DFT results

crystal  symmetry  theory  result
tetragonal PdIrMg2  P4/mmm, #123  DFT (r2SCAN)  DOS at the Fermi level (SOC included) 0.36 per eV per atom
orthorhombic SnPd2Y2  Immm, #71  DFT (r2SCAN)  DOS at the Fermi level (SOC included) 0.34 per eV per atom
tetragonal PdRuSrAs2  I-4m2, #119  DFT (r2SCAN)  D_calc 7.27 g/cm^3
IrSbS  P21/c  DFT (r2SCAN)  elastic stiffness C44 80.2 GPa; elastic stiffness C55 66.5 GPa; elastic stiffness C66 93.7 GPa; elastic stiffness C15 20.9 GPa; elastic stiffness C25 -8.6 GPa; elastic stiffness C35 1.7 GPa
trigonal RhCdCsBr6  P312, #149  r2SCAN+rVV10 shifted to the HSE06 gap  static refractive index n(0) 1.92; electronic dielectric constant 3.68; 589 nm refractive index 2.00; long-wavelength birefringence 0.038; birefringence at 589 nm 0.054; Abbe number 13
Zr8Ga4CN3  P-3m1  DFT (r2SCAN)  elastic stiffness C11 278 GPa; elastic stiffness C12 83.0 GPa; elastic stiffness C13 94.6 GPa; elastic stiffness C33 252 GPa; elastic stiffness C44 106 GPa; elastic stiffness C14 0.3 GPa
tetragonal AgAc2O4  I4/mmm, #139  DFT (r2SCAN)  DOS at the Fermi level (SOC included) 0.08 per eV per atom
CaCO3  Ama2  DFT (r2SCAN)  me* 2.00 mₑ
SrV2O6  C2/m  DFT (r2SCAN)  hull distance 33 meV per atom; crystal binding energy relative to isolated atoms 5.92 eV/atom; D_calc 4.02 g/cm^3
orthorhombic PdNi5  Cmmm, #65  DFT (r2SCAN)  logarithmic volume derivative of the magnetic moment 0.80; inverse volume compressibility 208 GPa
rhombohedral GaInRb2F6  R-3, #148  DFT (r2SCAN)  me* 0.96 mₑ
tetragonal AlGaBaTe4  P4/nbm, #125  r2SCAN+rVV10  calculated rate of change of the minimum vertical gap with the natural logarithm of volume 3.01 eV; inverse volume compressibility 25.8 GPa